Simulation summary

formula & case & functional & remark & Gibbs adsorption energy within the harmonic approximation at 200 °C and 10 Pa [eV] & Gibbs adsorption energy within the harmonic approximation at 300 °C and 10 Pa [eV] & Gibbs adsorption energy within the harmonic approximation at 400 °C and 10 Pa [eV] \\
\hline
SiCl$_{3}$OH adsorbed on the (110) facet of tetragonal-phase MoSi$_{2}$ terminated by molybdenum and silicon & - & r2SCAN+rVV10//rev-vdW-DF2 & the same calculation in rev-vdW-DF2 missed its lab check on binding energies & -0.27 & -0.01 & 0.24 \\
C$_{2}$H$_{4}$ on Mo(321) & - & rev-vdW-DF2 & this method missed its lab check on binding energies & -0.62 & -0.35 & -0.09 \\
NiCp2 adsorbed on Ni-terminated δ-Ni2Si(100) (axes b < a < c) & - & r2SCAN+rVV10//rev-vdW-DF2 & the same calculation in rev-vdW-DF2 missed its lab check on binding energies & -0.22 & 0.06 & 0.34 \\
CH$_{3}$NCH$_{2}$ on W(110) & - & optB88-vdW//rev-vdW-DF2 & the same calculation in rev-vdW-DF2 missed its lab check on binding energies & -1.39 & -1.11 & -0.84 \\
NHNH on Ru(0001) & - & rev-vdW-DF2 & this method missed its lab check on binding energies & -1.30 & -1.03 & -0.77 \\
SiH$_{3}$F on (131)-oriented C54 TiSi$_{2}$ with a mixed Si/Ti terminating layer (crystal axes chosen so that a < b < c) & - & rev-vdW-DF2 & this method missed its lab check on binding energies & -0.09 & 0.16 & 0.41 \\
Zn(Me-amd)(C2H5) adsorbed on Ni(111) & Me-amd: N,N'-dimethylacetamidinate & r2SCAN+rVV10//rev-vdW-DF2 & the same calculation in rev-vdW-DF2 missed its lab check on binding energies; some starts fell apart, so it may be short-lived & -1.25 & -0.91 & -0.57 \\
SiH4 adsorbed on Co(0001) & - & r2SCAN+rVV10//rev-vdW-DF2 & the same calculation in rev-vdW-DF2 missed its lab check on binding energies; some starts fell apart, so it may be short-lived & -1.04 & -0.83 & -0.62 \\
CH$_{3}$NCH$_{2}$ adsorbed on the N/Ti termination of TiN(100) & - & optB88-vdW//rev-vdW-DF2 & the same calculation in rev-vdW-DF2 missed its lab check on binding energies & 0.13 & 0.37 & 0.62 \\
NbI3 adsorbed on Si-terminated NbSi2(10-12) & - & r2SCAN+rVV10//rev-vdW-DF2 & the same calculation in rev-vdW-DF2 missed its lab check on binding energies; the surface itself rearranges & -3.58 & -3.27 & -2.96 \\
CH$_{3}$CCH adsorbed at the Ru/Si-terminated (110) face of CsCl-type RuSi & - & optB88-vdW//rev-vdW-DF2 & the same calculation in rev-vdW-DF2 missed its lab check on binding energies & -0.36 & -0.09 & 0.18 \\
Al(CH3)ClF adsorbed on Al/Rh-terminated RhAl(110) & - & RPBE//rev-vdW-DF2 & the same calculation in rev-vdW-DF2 missed its lab check on binding energies; some starts fell apart, so it may be short-lived & 0.37 & 0.64 & 0.91 \\
Al(C$_{2}$H$_{5}$)$_{2}$I adspecies on the Al termination of Al$_{3}$Ti(110) & - & r2SCAN+rVV10//rev-vdW-DF2 & the same calculation in rev-vdW-DF2 missed its lab check on binding energies; some starts fell apart, so it may be short-lived & -0.04 & 0.25 & 0.53 \\
MeCpH adsorbed on Rh(211) & MeCpH: 1-methylcyclopentadiene & r2SCAN+rVV10//rev-vdW-DF2 & the same calculation in rev-vdW-DF2 missed its lab check on binding energies; the slab's lower magnetic state isn't used & -1.85 & -1.56 & -1.28 \\
SiHF$_{3}$(ads) on IrSi(011) (b < a < c setting) with outermost Si layer & - & rev-vdW-DF2 & this method missed its lab check on binding energies & 0.85 & 1.06 & 1.27 \\
C6H6 adsorbed on Ir(211) & - & RPBE//rev-vdW-DF2 & the same calculation in rev-vdW-DF2 missed its lab check on binding energies & 0.20 & 0.48 & 0.74 \\
N$_{2}$ adspecies on the Si termination of CoSi$_{2}$(111) & - & rev-vdW-DF2 & this method missed its lab check on binding energies & 0.77 & 0.93 & 1.10 \\
Si$_{3}$H$_{8}$ adspecies on the Si termination of Mo$_{3}$Si(110) & - & optB88-vdW//rev-vdW-DF2 & the same calculation in rev-vdW-DF2 missed its lab check on binding energies & -0.50 & -0.20 & 0.11 \\
ZrI4 adsorbed on Si-terminated ZrSi2(021) (axes c < a < b) & - & rev-vdW-DF2 & this method missed its lab check on binding energies; some starts fell apart, so it may be short-lived & -0.90 & -0.62 & -0.35 \\
Al(CH$_{3}$CH(CH$_{2}$)CH$_{3}$)2(acac)/CoAl(110) (Al/Co-terminated) & acac: acetylacetonate & r2SCAN+rVV10//rev-vdW-DF2 & the same calculation in rev-vdW-DF2 missed its lab check on binding energies; the slab's lower magnetic state isn't used & -0.68 & -0.32 & 0.04 \\
HCHO adsorbed on Al/Sc-terminated Al3Sc(111) & - & RPBE//rev-vdW-DF2 & the same calculation in rev-vdW-DF2 missed its lab check on binding energies & -0.12 & 0.14 & 0.39 \\
SiF2 adsorbed on Co/Si-terminated CoSi(100) & - & optB88-vdW//rev-vdW-DF2 & the same calculation in rev-vdW-DF2 missed its lab check on binding energies & -0.86 & -0.62 & -0.38 \\
HCN adspecies on the Al termination of RuAl(100) & - & RPBE//rev-vdW-DF2 & the same calculation in rev-vdW-DF2 missed its lab check on binding energies & 0.48 & 0.75 & 1.01 \\
atomic F adsorbate on the Si termination of PtSi(011) (b < a < c) & - & optB88-vdW//rev-vdW-DF2 & the same calculation in rev-vdW-DF2 missed its lab check on binding energies & -4.63 & -4.42 & -4.21 \\